PdSi2P3 (No. 44), Si_i^{0} center, 30-atom cell by LAK (remark: doubtful: the average over energy may be far from the value at the Fermi level itself, and can even change the other way) -> density of electronic states g(E) within roughly 0.4 eV on either side of the Fermi level 0.151 states/eV per atom
ZrMoTe4 (Cm) by r2SCAN+rVV10 -> density of electronic states g(E) within roughly 0.2 eV on either side of the Fermi level 0.505 states/eV per atom
Co3RbO6, slab cut parallel to the (010) plane, about 13 Å thick (on the ordered crystal's own axes), with Rh for the outermost Co by N12 -> workfunction 4.58 eV
ZrNCl, C substituting for N in a sheet, 1 in 8 by HSEsol (remark: doubtful) -> total magnetic moment per cell 0.500 μ_B, maximum atom-resolved spin moment 0.242 μ_B
CuSrO2 (No. 65) by r2SCAN -> density of electronic states g(E) within roughly 0.4 eV on either side of the Fermi level 0.183 states/eV per atom, arithmetic mean of the Voigt and Reuss shear moduli 72.77 GPa, VRH Young's modulus 182.5 GPa, νH 0.254, polycrystalline longitudinal sound velocity 6.179 km s⁻¹, polycrystalline transverse sound velocity 3.548 km s⁻¹
ordered Zr0.5Ti0.5C (No. 166), (11-20) facet, 6.4 Å film by r2SCAN+rVV10 (remark: doubtful: it includes the strain energy of another functional's geometry) -> surface energy γ 3.54 J/m2
Al2Sc3Lu3N (No. 42) by r2SCAN -> volume per atom 20.7 Å³ per atom
AgNCO (No. 11), Ge_Ag center, 1 in 8 by r2SCAN -> total magnetic moment per cell 1 μ_B, maximum atom-resolved spin moment 0.133 μ_B
CaAg5F8 (I-4), Cl substituting for F (2-fold site), 1 in 16 by PBEsol -> c-axis length 8.181 Å, mean separation between the doped site and its nearest neighbour (NN) 2.397 Å, ΔV_atom/V_atom 4.308 %
Cu2BaP2 (No. 129), (100) facet, 8.5 Å film by r2SCAN+D3(BJ) -> density of electronic states g(E) within roughly 0.2 eV on either side of the Fermi level 0.418 states/eV per atom
Ta5Fe (P4/mmm), (110) surface, 9.0 Å film by SevenNet-l3i5 (machine-learned potential) -> surface energy γ 1.77 J/m2
B2PSb (R3m), neutral F interstitial, 32-atom cell by r2SCANh -> calculated occupied-unoccupied gap 0.000 eV
SnRu5Hf4 (No. 123), (110) facet, 9.1 Å film by HSE06 -> workfunction 4.45 eV
Ga3PAsSb (P1), neutral Cu interstitial, 24-atom cell, from the pure elements by LDA (remark: doubtful: it includes the strain energy of another functional's geometry) -> defect formation energy 1.53 eV
PdRuYLa (No. 216) by vdW-DF3-opt1 -> density of electronic states g(E) within roughly 0.2 eV on either side of the Fermi level 0.593 states/eV per atom, average Fermi velocity 3.521 10⁵ m/s
Zn2Hg2STe3 (No. 8), V_Zn^{0} center (next to 4 Te), 32-atom cell, from the pure elements by PBEsol (remark: doubtful) -> defect formation energy 1.82 eV
NaIrS2 (P-3m1), (10-10) surface, 15.7 Å film by HSEsol (remark: doubtful: it includes the strain energy of another functional's geometry) -> surface energy γ 1.03 J/m2
Sr2Pt3PdAl4 (P-4m2), neutral Sr vacancy, 30-atom cell by vdW-DF2 -> density of electronic states g(E) within roughly 0.4 eV on either side of the Fermi level 0.469 states/eV per atom
Zn3Ag2Au6 (No. 12), (001) facet, 10.3 Å film by r2SCAN -> workfunction 4.61 eV
MgIn2Ga2 (P4/mbm) by PET-MAD-S 1.6 (machine-learned potential) -> volume per atom 22.0 Å³ per atom
AlAg7 (No. 225), Sn_Al center, 1 in 4 by AM05 (remark: doubtful: it includes the strain energy of another functional's geometry) -> substitution energy 0.25 eV
Y2NiF8 (C2/m), (110) surface, 11.0 Å film by PBEsol -> net magnetization 0.18 μB/atom
GaSr4Si3 (No. 25), As_Si center (site 1 of 3), 1 in 12 by HSE06 (remark: doubtful: it includes the strain energy of another functional's geometry) -> substitution energy -0.84 eV
Y3Rh2AgIn3 (P-62m), Pb substituting for In, 11.1% Pb by PBEsol -> density of electronic states g(E) within roughly 0.4 eV on either side of the Fermi level 0.602 states/eV per atom
KNa5As2 (Immm) by r2SCAN -> volume per atom 30.9 Å³ per atom
SnGaBaH (No. 156), (11-20) facet, 11.3 Å film by r2SCAN -> surface energy γ 0.70 J/m2
Bi2MnMgS4Br2 (No. 12), P_S center (4-fold site), 1 in 12 by PBEsol+U (remark: not the ground state) -> total magnetic moment per cell 14 μ_B, maximum atom-resolved spin moment 4.575 μ_B
Ni3Fe2 (No. 12) by PBEsol -> volume per atom 10.7 Å³ per atom
Zr2ScMgC (No. 123), In_Mg center, 1 in 8 by r2SCAN+rVV10 -> density of electronic states g(E) within roughly 0.4 eV on either side of the Fermi level 0.521 states/eV per atom
NiTaGe (No. 62), (001) facet, 10.7 Å film by r2SCAN -> surface energy γ 2.58 J/m2
Ni12Pd2Ge7 (No. 174), V_Ge^{0} center (site 3 of 3), 42-atom cell by optB88-vdW -> density of electronic states g(E) within roughly 0.4 eV on either side of the Fermi level 0.581 states/eV per atom
NbTa2ZrN4 (No. 99) by PBEsol -> density of electronic states g(E) within roughly 0.4 eV on either side of the Fermi level 0.380 states/eV per atom